DFT results

Task: estimate the harmonic transition-state theory on RPBE//rev-vdW-DF2 result for the bond-breaking step BCl$_{2}$* → BCl* + Cl* on boron-precovered ruthenium (0001), 23.6 B nm⁻² (A = 1.02 nm²) (remark: the layer has a lower arrangement that the search missed; the barrier may be too high, as the path starts above the reactants' lowest state; the surface itself rearranges; the layer rearranges into a lower form than its reference; the search may have missed a lower arrangement of the layer).
Answer: log10 of the forward rate constant in s⁻¹ at 200 °C 6.9, log10 of the forward rate constant in s⁻¹ at 300 °C 7.9 and log10 of the forward rate constant in s⁻¹ at 400 °C 8.6

Task: estimate the harmonic transition-state theory on optB88-vdW//rev-vdW-DF2 result for the bond scission of adsorbed SiHF that gives SiH* and F* on iridium (211) (remark: the same calculation in rev-vdW-DF2 missed its lab check on barriers).
Answer: log10 of the forward rate constant in s⁻¹ at 200 °C 1.0, log10 of the forward rate constant in s⁻¹ at 300 °C 3.0, log10 of the forward rate constant in s⁻¹ at 400 °C 4.4 and log10(k$_{rev}$/s⁻¹) at 300 °C, per site at unit coverages 4.0

Q: What does harmonic transition-state theory on optB88-vdW//rev-vdW-DF2 give for H atom transfer from adsorbed N(CH$_{3}$)$_{2}$ to the Si-terminated Mo$_{3}$Si(110) surface, leaving CH$_{3}$NCH$_{2}$* (remark: the same calculation in rev-vdW-DF2 missed its lab check on barriers)?
A: The log10 of the forward rate constant in s⁻¹ at 200 °C is 3.3, the log10 of the forward rate constant in s⁻¹ at 300 °C is 4.9, the log10 of the forward rate constant in s⁻¹ at 400 °C is 6.1 and the log10(k$_{rev}$/s⁻¹) at 300 °C, per site at unit coverages is 8.4.

Task: estimate the harmonic transition-state theory on RPBE//rev-vdW-DF2 result for the reaction CHCCHCHCCH* + O* → CHCCHCHCC* + OH* on Mo(111).
Answer: log10 of the forward rate constant in site⁻¹ s⁻¹ at 200 °C and unit coverages 1.9, log10 of the forward rate constant in site⁻¹ s⁻¹ at 300 °C and unit coverages 3.8, log10 of the forward rate constant in site⁻¹ s⁻¹ at 400 °C and unit coverages 5.2 and log10(k$_{rev}$/s⁻¹) at 300 °C, per site at unit coverages 4.4

Q: What does harmonic transition-state theory on rev-vdW-DF2 give for the dissociation of adsorbed CHCHCHCHC into adsorbed CHCHCHC and CH on the Si-terminated C54 TiSi$_{2}$(111) surface (remark: this method missed its lab check on barriers; the surface itself rearranges)?
A: The log10 of the forward rate constant in s⁻¹ at 200 °C is 0.7, the log10 of the forward rate constant in s⁻¹ at 300 °C is 2.8, the log10 of the forward rate constant in s⁻¹ at 400 °C is 4.3 and the log10(k$_{rev}$/s⁻¹) at 300 °C, per site at unit coverages is 3.7.

Q: What does harmonic transition-state theory on optB88-vdW//rev-vdW-DF2 give for the bond scission of adsorbed RhCl(CO) that gives Rh(CO)* and Cl* on rhodium (211) (remark: the same calculation in rev-vdW-DF2 missed its lab check on barriers)?
A: The log10 of the forward rate constant in s⁻¹ at 200 °C is 11.6, the log10 of the forward rate constant in s⁻¹ at 300 °C is 11.9, the log10 of the forward rate constant in s⁻¹ at 400 °C is 12.1 and the log10(k$_{rev}$/s⁻¹) at 300 °C, per site at unit coverages is 10.3.

Task: estimate the harmonic transition-state theory on rev-vdW-DF2 result for the elementary step AlH(CH$_{3}$)$_{2}$Cl* → AlH(CH$_{3}$)Cl* + CH$_{3}$* on NiAl(110) with mixed Al/Ni termination (remark: this method missed its lab check on barriers; an earlier saddle may be higher).
Answer: log10 of the forward rate constant in s⁻¹ at 200 °C 7.4, log10 of the forward rate constant in s⁻¹ at 300 °C 8.1, log10 of the forward rate constant in s⁻¹ at 400 °C 8.6 and log10(k$_{rev}$/s⁻¹) at 300 °C, per site at unit coverages 4.0

Q: What does harmonic transition-state theory on RPBE//rev-vdW-DF2 give for the bond scission of adsorbed AlH$_{3}$Cl that gives AlH$_{3}$* and Cl* on tungsten (110)?
A: The log10 of the forward rate constant in s⁻¹ at 200 °C is 5.8, the log10 of the forward rate constant in s⁻¹ at 300 °C is 7.1, the log10 of the forward rate constant in s⁻¹ at 400 °C is 7.9 and the log10(k$_{rev}$/s⁻¹) at 300 °C, per site at unit coverages is 9.2.

Q: What does harmonic transition-state theory on r2SCAN+rVV10//rev-vdW-DF2 give for the dissociation of adsorbed HF into adsorbed F and H on Ni/Si-terminated NiSi(111) (remark: the same calculation in rev-vdW-DF2 missed its lab check on barriers)?
A: The log10 of the forward rate constant in s⁻¹ at 200 °C is 10.8, the log10 of the forward rate constant in s⁻¹ at 300 °C is 10.9, the log10 of the forward rate constant in s⁻¹ at 400 °C is 10.9, the log10(k$_{rev}$/s⁻¹) at 300 °C, per site at unit coverages is -9.2 and the log10 of the reaction probability per gas-surface collision at 300 °C is -0.9.

Q: What does harmonic transition-state theory on RPBE//rev-vdW-DF2 give for the decomposition SiI$_{2}$CH$_{2}$CHCH$_{2}$* → SiICH$_{2}$CHCH$_{2}$* + I* over Si-terminated IrSi(011), indexed with b < a < c (remark: the saddle has no imaginary mode on a rigid slab)?
A: The log10 of the forward rate constant in s⁻¹ at 200 °C is 10.9, the log10 of the forward rate constant in s⁻¹ at 300 °C is 11.1, the log10 of the forward rate constant in s⁻¹ at 400 °C is 11.3 and the log10(k$_{rev}$/s⁻¹) at 300 °C, per site at unit coverages is 6.2.

Q: What does harmonic transition-state theory on r2SCAN+rVV10//rev-vdW-DF2 give for Al(CH$_{3}$CH(CH$_{2}$)CH$_{3}$)2(Me-amd)(ad) → Al(CH$_{3}$CH(CH$_{2}$)CH$_{3}$)(Me-amd)(ad) + CH$_{3}$CH(CH$_{2}$)CH$_{3}$(ad) (RhAl(110) slab, Al/Rh termination) (Me-amd: N,N'-dimethylacetamidinate) (remark: the same calculation in rev-vdW-DF2 missed its lab check on barriers)?
A: The log10 of the forward rate constant in s⁻¹ at 200 °C is 9.5, the log10 of the forward rate constant in s⁻¹ at 300 °C is 10.3, the log10 of the forward rate constant in s⁻¹ at 400 °C is 10.8, the log10(k$_{rev}$/s⁻¹) at 300 °C, per site at unit coverages is 5.2 and the log10 of the reaction probability per gas-surface collision at 300 °C is 0.0.

Task: estimate the harmonic transition-state theory on optB88-vdW//rev-vdW-DF2 result for the dissociation of SiHCl$_{3}$* into SiHCl$_{2}$* and Cl* on Si-terminated hexagonal MoSi$_{2}$(10$\bar{1}$1) (remark: the same calculation in rev-vdW-DF2 missed its lab check on barriers; the saddle is mainly another motion than the bond's breaking; further bonds break past the saddle).
Answer: log10 of the forward rate constant in s⁻¹ at 200 °C 7.7, log10 of the forward rate constant in s⁻¹ at 300 °C 8.4, log10 of the forward rate constant in s⁻¹ at 400 °C 8.9, log10(k$_{rev}$/s⁻¹) at 300 °C, per site at unit coverages 3.1 and log10 of the reaction probability per gas-surface collision at 300 °C -3.3

Task: estimate the harmonic transition-state theory on r2SCAN+rVV10//rev-vdW-DF2 result for the elementary step Co(PF$_{3}$)$_{2}$* → Co(PF$_{3}$)* + PF$_{3}$* on CoAl(110) with mixed Al/Co termination (remark: the same calculation in rev-vdW-DF2 missed its lab check on barriers; the energy of spin polarization is rev-vdW-DF2's; may be too high, as its change with spin is borrowed; an earlier saddle may be higher; the saddle is mainly another motion than the bond's breaking; the slab's lower magnetic state isn't used).
Answer: log10 of the forward rate constant in s⁻¹ at 200 °C 11.1, log10 of the forward rate constant in s⁻¹ at 300 °C 11.4, log10 of the forward rate constant in s⁻¹ at 400 °C 11.6 and log10(k$_{rev}$/s⁻¹) at 300 °C, per site at unit coverages 6.1

Task: estimate the harmonic transition-state theory on r2SCAN+rVV10//rev-vdW-DF2 result for Cl atom transfer from adsorbed SiCl$_{3}$I to the Si-terminated CoSi$_{2}$(111) surface, leaving SiCl$_{2}$I* (remark: the same calculation in rev-vdW-DF2 missed its lab check on barriers).
Answer: log10 of the forward rate constant in s⁻¹ at 200 °C -0.5, log10 of the forward rate constant in s⁻¹ at 300 °C 1.9, log10 of the forward rate constant in s⁻¹ at 400 °C 3.7, log10(k$_{rev}$/s⁻¹) at 300 °C, per site at unit coverages -7.4 and log10 of the reaction probability per gas-surface collision at 300 °C -10.8

Q: What does harmonic transition-state theory on rev-vdW-DF2 give for the reaction CH$_{3}$C(N)NC(CH$_{2}$)CHO* + O* → CH$_{3}$C(N)NC(CH$_{2}$)CO* + OH* on the Cu(111) surface (remark: this method missed its lab check on barriers)?
A: The log10 of the forward rate constant in site⁻¹ s⁻¹ at 200 °C and unit coverages is 4.9, the log10 of the forward rate constant in site⁻¹ s⁻¹ at 300 °C and unit coverages is 6.4, the log10 of the forward rate constant in site⁻¹ s⁻¹ at 400 °C and unit coverages is 7.4 and the log10(k$_{rev}$/s⁻¹) at 300 °C, per site at unit coverages is 4.9.

Q: What does harmonic transition-state theory on RPBE//rev-vdW-DF2 give for O atom transfer from adsorbed MoOCl$_{4}$ to the Si-terminated Mo$_{5}$Si$_{3}$(110) surface, leaving MoCl$_{4}$* (remark: it probably has a faster way to split; further bonds break past the saddle)?
A: The log10 of the forward rate constant in s⁻¹ at 200 °C is 9.8, the log10 of the forward rate constant in s⁻¹ at 300 °C is 10.3, the log10 of the forward rate constant in s⁻¹ at 400 °C is 10.7 and the log10 of the reaction probability per gas-surface collision at 300 °C is 0.0.

Task: estimate the harmonic transition-state theory on r2SCAN+rVV10//rev-vdW-DF2 result for the bond scission of adsorbed CH$_{3}$CH(CH$_{2}$)OH that gives CH$_{3}$CH(CH)OH* and H* on cobalt (0001) (remark: the same calculation in rev-vdW-DF2 missed its lab check on barriers).
Answer: log10 of the forward rate constant in s⁻¹ at 200 °C 8.1, log10 of the forward rate constant in s⁻¹ at 300 °C 9.0, log10 of the forward rate constant in s⁻¹ at 400 °C 9.6 and log10(k$_{rev}$/s⁻¹) at 300 °C, per site at unit coverages 7.2

Task: estimate the harmonic transition-state theory on optB88-vdW//rev-vdW-DF2 result for the bond scission of adsorbed NH$_{2}$NH that gives NHNH* and H* on nickel (111) (remark: the same calculation in rev-vdW-DF2 missed its lab check on barriers).
Answer: log10 of the forward rate constant in s⁻¹ at 200 °C 2.1, log10 of the forward rate constant in s⁻¹ at 300 °C 4.1, log10 of the forward rate constant in s⁻¹ at 400 °C 5.6 and log10(k$_{rev}$/s⁻¹) at 300 °C, per site at unit coverages 4.3

Task: estimate the harmonic transition-state theory on r2SCAN+rVV10//rev-vdW-DF2 result for AlCl3* + ScBr3* → AlBrCl3* + ScBr2* on Al3Sc(111) (Al/Sc termination) (remark: the same calculation in rev-vdW-DF2 missed its lab check on barriers; only an estimate, as no saddle converged; further bonds break past the saddle).
Answer: log10 of the forward rate constant in site⁻¹ s⁻¹ at 200 °C and unit coverages -2.0, log10 of the forward rate constant in site⁻¹ s⁻¹ at 300 °C and unit coverages 0.7 and log10 of the forward rate constant in site⁻¹ s⁻¹ at 400 °C and unit coverages 2.6

Q: What does harmonic transition-state theory on optB88-vdW//rev-vdW-DF2 give for the reaction TiH(NH2)* → Ti(NH2)* + H* on N/Ti-terminated TiN(100) (remark: the same calculation in rev-vdW-DF2 missed its lab check on barriers)?
A: The log10 of the forward rate constant in s⁻¹ at 200 °C is -4.4, the log10 of the forward rate constant in s⁻¹ at 300 °C is -1.3, the log10 of the forward rate constant in s⁻¹ at 400 °C is 0.9 and the log10(k$_{rev}$/s⁻¹) at 300 °C, per site at unit coverages is 10.2.

Q: What does harmonic transition-state theory on RPBE//rev-vdW-DF2 give for Pt(PF$_{3}$)$_{3}$* → Pt(PF$_{3}$)$_{2}$* + PF$_{3}$* on Si-terminated PtSi(011) (b < a < c)?
A: The log10 of the forward rate constant in s⁻¹ at 200 °C is 9.9, the log10 of the forward rate constant in s⁻¹ at 300 °C is 10.5, the log10 of the forward rate constant in s⁻¹ at 400 °C is 11.0 and the log10(k$_{rev}$/s⁻¹) at 300 °C, per site at unit coverages is 9.3.

Q: What does harmonic transition-state theory on r2SCAN+rVV10//rev-vdW-DF2 give for Cl atom transfer from adsorbed SiClF$_{2}$ to the Si-terminated NiSi$_{2}$(111) surface, leaving SiF$_{2}$* (remark: the same calculation in rev-vdW-DF2 missed its lab check on barriers)?
A: The log10 of the forward rate constant in s⁻¹ at 200 °C is 2.8, the log10 of the forward rate constant in s⁻¹ at 300 °C is 4.5, the log10 of the forward rate constant in s⁻¹ at 400 °C is 5.6 and the log10(k$_{rev}$/s⁻¹) at 300 °C, per site at unit coverages is 6.6.

Q: What does harmonic transition-state theory on r2SCAN+rVV10//rev-vdW-DF2 give for the ring-opening step C6(ring, ad) → C6(chain, ad) on the Al-terminated Al$_{3}$Ti(110) slab (chain-C6: a chain of bare carbon atoms, ring-C6: a ring of bare carbon atoms) (remark: the same calculation in rev-vdW-DF2 missed its lab check on barriers; the surface itself rearranges)?
A: The log10 of the forward rate constant in s⁻¹ at 200 °C is 5.8, the log10 of the forward rate constant in s⁻¹ at 300 °C is 7.2, the log10 of the forward rate constant in s⁻¹ at 400 °C is 8.2 and the lg(k$_{rev}$/s⁻¹) at 300 °C is -1.8.

Task: estimate the harmonic transition-state theory on optB88-vdW//rev-vdW-DF2 result for the process MoO(NH$_{3}$)Cl$_{2}$(a) → MoO(HCl)(NH$_{2}$)Cl(a) on a β-Mo$_{2}$N(001) slab terminated by Mo/N (remark: the same calculation in rev-vdW-DF2 missed its lab check on barriers; only an estimate, as no saddle converged).
Answer: log10 of the forward rate constant in s⁻¹ at 200 °C -7.0, log10 of the forward rate constant in s⁻¹ at 300 °C -3.5, log10 of the forward rate constant in s⁻¹ at 400 °C -1.1 and lg(k$_{rev}$/s⁻¹) at 300 °C 8.1